According to DFT (PBEsol), neutral Vac_K in monoclinic CdK2N12 (C2/m) (45-atom cell) has a mean radial displacement of the defect's first coordination shell (positive outward) of 0.229 angstrom and a maximum host-atom displacement of 0.510 angstrom.